HSE06 predicts that a neutral vacant niobium site (Va_Nb) in Sr₃Nb₂O₇ in I4/mmm, tetragonal (calculated in a cell of 24 atoms) has an average DOS within approximately ±0.4 eV of the Fermi level of 0.276 states/eV per atom.
BEEF-vdW gives a neutral vacant strontium site (Va_Sr) (next to 6 As, 3 Cu and 3 Fe) in Sr₃Cu₂Fe₂As₄ in P3̄m1, trigonal (supercell size: 33 atoms, reference: pure elements) (remark: doubtful: it includes the strain energy of another functional's geometry) an energy of formation of 3.04 eV.
PBEsol predicts that the (001) Mg₄In₅Ga surface in P1̄, triclinic (13.5-Å-thick slab) has a surface energy per unit area of 0.67 J/m².
PBEsol predicts that the (100) surface of InTaO3 in C2/m (9.5 Å film) has a theoretical band gap Eg of 0.99 eV.
vdW-DF3-opt1 gives a neutral vacant indium site (Va_In) (site 6 of 6) in In₆GaAs₅Sb₂ in Cm, monoclinic (supercell size: 42 atoms, reference: pure elements) (remark: doubtful: it includes the strain energy of another functional's geometry) an energy of formation of 0.91 eV.
HSE06 gives the (100) ZrCu₂Si₂ surface in I4/mmm, tetragonal (5.6-Å-thick slab) a theoretical band gap Eg of 0.00 eV.
HISS predicts that the (010) Ca₆S₅ surface in C2/m, monoclinic (6.0-Å-thick slab) has a theoretical band gap Eg of 1.38 eV.
PBEsol+DMFT predicts that As substituting for N (next to 6 Ta) in Ta2MoN3 in P-6m2 (1 in 12) has a largest long-lived d-shell local moment in the paramagnetic state of 0.110 Bohr magnetons and a largest instantaneous d-shell magnetic moment of 1.686 Bohr magnetons.